Compound  Functional  Remark  Result
reaction H2* + Cl* → HCl* + H* on Si-terminated ZrSi2(021) (axes c < a < b)  harmonic transition-state theory on r²SCAN+rVV10//rev-vdW-DF2  the same calculation in rev-vdW-DF2 missed its lab check on barriers  base-10 logarithm of the per-site forward rate constant in s⁻¹ at 200 °C and unit coverages -1.1; base-10 logarithm of the per-site forward rate constant in s⁻¹ at 300 °C and unit coverages 1.4; base-10 logarithm of the per-site forward rate constant in s⁻¹ at 400 °C and unit coverages 3.2; log10 k_b (s⁻¹ per site, unit coverages) at 300 °C 9.7
SiH4_ads + Cl_ads → SiH3_ads + HCl_ads over MnP-type RhSi(011) with Si termination (cell axes b < a < c)  harmonic transition-state theory on r²SCAN+rVV10//rev-vdW-DF2  the same calculation in rev-vdW-DF2 missed its lab check on barriers  base-10 logarithm of the per-site forward rate constant in s⁻¹ at 200 °C and unit coverages -2.8; base-10 logarithm of the per-site forward rate constant in s⁻¹ at 300 °C and unit coverages 0.1; base-10 logarithm of the per-site forward rate constant in s⁻¹ at 400 °C and unit coverages 2.1; log10 k_b (s⁻¹ per site, unit coverages) at 300 °C 2.4
the reaction CH2OH* → CH2* + OH* on Ir(111)  harmonic transition-state theory on RPBE//rev-vdW-DF2  further bonds break past the saddle  log10 of the forward rate constant in s⁻¹ at 200 °C 8.0; log10 of the forward rate constant in s⁻¹ at 300 °C 9.2; log10 of the forward rate constant in s⁻¹ at 400 °C 10.0; log10 k_b (s⁻¹ per site, unit coverages) at 300 °C 9.8
Al(C2H5)Cl2* dissociation to AlCl2* + C2H5* on RuAl(100)-Al  harmonic transition-state theory on rev-vdW-DF2  this method missed its lab check on barriers  log10 of the forward rate constant in s⁻¹ at 200 °C 2.1; log10 of the forward rate constant in s⁻¹ at 300 °C 3.9; log10 of the forward rate constant in s⁻¹ at 400 °C 5.2; log10 k_b (s⁻¹ per site, unit coverages) at 300 °C 9.0; log10 of the reactive sticking coefficient at 300 °C 0.0
the reaction Mo(NH2)Cl2* → Mo(NH2)Cl* + Cl* on Mo/N-terminated β-Mo2N(001)  harmonic transition-state theory on RPBE//rev-vdW-DF2  -  log10 of the forward rate constant in s⁻¹ at 200 °C 12.4; log10 of the forward rate constant in s⁻¹ at 300 °C 12.5; log10 of the forward rate constant in s⁻¹ at 400 °C 12.5
reaction Ti(CH3CH(CH3)O)2N* → Ti(CH3CH(CH3)O)2* + N* on N/Ti-terminated TiN(100)  harmonic transition-state theory on rev-vdW-DF2  this method missed its lab check on barriers  log10 of the forward rate constant in s⁻¹ at 200 °C -15.6; log10 of the forward rate constant in s⁻¹ at 300 °C -10.6; log10 of the forward rate constant in s⁻¹ at 400 °C -7.1; log10 k_b (s⁻¹ per site, unit coverages) at 300 °C 11.2
elementary step SiCl2F* + * → SiClF* + Cl* on C54-TiSi2(111) with Si termination  harmonic transition-state theory on RPBE//rev-vdW-DF2  the saddle has no imaginary mode on a rigid slab  log10 of the forward rate constant in s⁻¹ at 200 °C 11.2; log10 of the forward rate constant in s⁻¹ at 300 °C 11.4; log10 of the forward rate constant in s⁻¹ at 400 °C 11.6; log10 k_b (s⁻¹ per site, unit coverages) at 300 °C 12.4
reaction MoCpN* → Mo(Cp)* + N* on Mo(110)  harmonic transition-state theory on optB88-vdW//rev-vdW-DF2  the same calculation in rev-vdW-DF2 missed its lab check on barriers  log10 of the forward rate constant in s⁻¹ at 200 °C 3.0; log10 of the forward rate constant in s⁻¹ at 300 °C 4.8; log10 of the forward rate constant in s⁻¹ at 400 °C 6.1; log10 k_b (s⁻¹ per site, unit coverages) at 300 °C 7.8